Calculated properties

compound & system & method & remark & partial charge of the reacting Ru atom at the transition state from Bader analysis [e] & partial charge of the reacting C atom at the transition state from Bader analysis [e] & partial charge of the reacting H atom at the transition state from Bader analysis [e] \\
\hline
clean Ru(0001) & reaction Hf(NMe2)4 → C8H23HfN4* + H* (by C-H scission; Hf(NMe2)4 = tetrakis(dimethylamido)hafnium) at a full inhibitor layer of iodoethane (bound by EtI → C2H4* + I* + ½ H2; 2.5 per nm²), less one molecule per cell,, in-plane cell area 1.57 nm² & r2SCAN+rVV10 & the inhibitors move aside, over an unknown barrier & 0.07 & 0.31 & -0.10 \\